First-principles data

Crystal & Space group & System & observed & Theory & Remark & Result \\
\hline
InAl2N3 & P3m1 & - & - & PBEsol on HSE06 bands + SOC & - & hole mobility in the ab plane at room temperature 40.73 cm²/(V s); μ_h (∥ c, 300 K) 0.641 cm²/(V s); hole mobility along the stress direction at room temperature 0.641 cm²/(V s); mean hole mobility transverse to the applied stress at room temperature 40.73 cm²/(V s) \\
GaAlN2 & P3m1 & - & Al0.5Ga0.5N (alloy, wurtzite, P63mc): hole mobility = 2.7 cm²/(V s) (film, 2.2e+17 carriers per cm³, p-type, Mg-doped, on AlN/sapphire template) & PBEsol on HSE06 bands + SOC & - & hole mobility in the ab plane at room temperature 53.50 cm²/(V s); μ_h (∥ c, 300 K) 21.69 cm²/(V s); average hole mobility in the strained plane at room temperature 37.59 cm²/(V s); 300 K hole mobility in the direction normal to the strained plane 53.50 cm²/(V s) \\
SnPtS4 & P-3m1 & - & - & PBEsol on HSE06 bands + SOC & - & hole mobility in the ab plane at room temperature 13.17 cm²/(V s); μ_h (∥ c, 300 K) 17.75 cm²/(V s); hole mobility along the stress direction at room temperature 13.17 cm²/(V s); mean hole mobility transverse to the applied stress at room temperature 15.46 cm²/(V s) \\
TiSi2C3 & P3m1 & under 10 GPa & - & PBEsol on HSE06 bands + SOC & doubtful & hole mobility in the ab plane at room temperature 143.6 cm²/(V s) \\
ZrSSe & P3m1 & - & - & PBEsol on HSE06 bands + SOC & - & hole mobility in the ab plane at room temperature 90.86 cm²/(V s); μ_h (∥ c, 300 K) 28.82 cm²/(V s); average hole mobility in the strained plane at room temperature 90.86 cm²/(V s); 300 K hole mobility in the direction normal to the strained plane 28.82 cm²/(V s) \\
Ca2SSe & R-3m & - & - & PBEsol on HSE06 bands + SOC & - & hole mobility in the ab plane at room temperature 43.64 cm²/(V s); μ_h (∥ c, 300 K) 25.21 cm²/(V s); hole mobility along the stress direction at room temperature 25.21 cm²/(V s); mean hole mobility transverse to the applied stress at room temperature 43.64 cm²/(V s) \\
ScInAl2N4 & P-4m2 & - & - & PBEsol on HSE06 bands + SOC & - & hole mobility in the ab plane at room temperature 37.27 cm²/(V s); μ_h (∥ c, 300 K) 21.47 cm²/(V s); average hole mobility in the strained plane at room temperature 37.27 cm²/(V s); 300 K hole mobility in the direction normal to the strained plane 21.47 cm²/(V s) \\
hexagonal InN & - & - & hole mobility = 30 cm²/(V s) (wurtzite, 300 K) & PBEsol on HSE06 bands + SOC & - & hole mobility in the ab plane at room temperature 57.79 cm²/(V s); μ_h (∥ c, 300 K) 48.80 cm²/(V s); average hole mobility in the strained plane at room temperature 53.30 cm²/(V s); 300 K hole mobility in the direction normal to the strained plane 57.79 cm²/(V s) \\
Ga3PAs2 & P3m1 & - & - & PBEsol on HSE06 bands + SOC & - & hole mobility in the ab plane at room temperature 696.8 cm²/(V s); μ_h (∥ c, 300 K) 202.8 cm²/(V s); hole mobility along the stress direction at room temperature 202.8 cm²/(V s); mean hole mobility transverse to the applied stress at room temperature 696.8 cm²/(V s) \\
GeSi3 & P-4m2 & - & - & PBEsol on HSE06 bands + SOC & doubtful & hole mobility in the ab plane at room temperature 983.8 cm²/(V s); μ_h (∥ c, 300 K) 983.4 cm²/(V s); hole mobility along the stress direction at room temperature 983.8 cm²/(V s); mean hole mobility transverse to the applied stress at room temperature 983.6 cm²/(V s) \\
wurtzite AlAs & P63mc & - & AlAs (F-43m): hole mobility = 105 cm²/(V s) (300 K, Hall mobility, relatively pure samples), hole mobility = 100 cm²/(V s) (300 K); AlAs (zincblende, F-43m): hole mobility = 105 cm²/(V s) & PBEsol on HSE06 bands + SOC & - & hole mobility in the ab plane at room temperature 308.1 cm²/(V s); μ_h (∥ c, 300 K) 131.6 cm²/(V s); hole mobility along the stress direction at room temperature 131.6 cm²/(V s); mean hole mobility transverse to the applied stress at room temperature 308.1 cm²/(V s) \\
MgCdTe2 & P-4m2 & - & - & PBEsol on HSE06 bands + SOC & doubtful & hole mobility in the ab plane at room temperature 49.97 cm²/(V s); μ_h (∥ c, 300 K) 47.07 cm²/(V s); average hole mobility in the strained plane at room temperature 49.97 cm²/(V s); 300 K hole mobility in the direction normal to the strained plane 47.07 cm²/(V s) \\
Be2SSe & P-4m2 & - & - & PBEsol on HSE06 bands + SOC & doubtful & hole mobility in the ab plane at room temperature 242.8 cm²/(V s); μ_h (∥ c, 300 K) 198.2 cm²/(V s); hole mobility along the stress direction at room temperature 242.8 cm²/(V s); mean hole mobility transverse to the applied stress at room temperature 220.5 cm²/(V s) \\
In2GaAlN4 & P-42m & - & - & PBEsol on HSE06 bands + SOC & - & hole mobility in the ab plane at room temperature 66.03 cm²/(V s); μ_h (∥ c, 300 K) 60.56 cm²/(V s); average hole mobility in the strained plane at room temperature 66.03 cm²/(V s); 300 K hole mobility in the direction normal to the strained plane 60.56 cm²/(V s) \\
wurtzite CdSe & P63mc & - & hole mobility = 50 cm²/(V s) (300 K), hole mobility = 75 cm²/(V s) (single crystal, 298 K, drift mobility, semi-insulating, vapour-grown, transient EBC time-of-flight) & PBEsol on HSE06 bands + SOC & - & hole mobility in the ab plane at room temperature 40.21 cm²/(V s); μ_h (∥ c, 300 K) 33.39 cm²/(V s); hole mobility along the stress direction at room temperature 40.21 cm²/(V s); mean hole mobility transverse to the applied stress at room temperature 36.80 cm²/(V s) \\
MgCdSTe & R3m & - & - & PBEsol on HSE06 bands + SOC & doubtful & hole mobility in the ab plane at room temperature 128.8 cm²/(V s); μ_h (∥ c, 300 K) 7.052 cm²/(V s); average hole mobility in the strained plane at room temperature 128.8 cm²/(V s); 300 K hole mobility in the direction normal to the strained plane 7.052 cm²/(V s) \\
Zn2SeTe & R3m & - & - & PBEsol on HSE06 bands + SOC & doubtful & hole mobility in the ab plane at room temperature 235.4 cm²/(V s); μ_h (∥ c, 300 K) 46.25 cm²/(V s); average hole mobility in the strained plane at room temperature 235.4 cm²/(V s); 300 K hole mobility in the direction normal to the strained plane 46.25 cm²/(V s) \\